Computed values

Crystal & Case & Functional & Remark & Gibbs free energy of the reactant complex relative to the separated reactants at 25 °C [kJ mol⁻¹] & ΔG$_{TS}$ vs. isolated reactants (Ge–O + Sn–O formation, Ge–Sn + O–O scission, T = 25 °C) [kJ mol⁻¹] & Relative Gibbs energy of the post-reaction complex (25 °C, separated reactants as zero) [kJ mol⁻¹] \\
\hline
oxidation of the Ge–Sn linkage in the GeSn model compound GeH$_2$(OH)–SnH$_3$ with AcOOH in H2O & extra explicit H2O: 3, etchant: 1 mol/L, mechanism: one-step oxidation & r2SCAN-D4/SMD//B3LYP-D4 & this method missed its lab check & 15.3 & 64.3 & -360.4 \\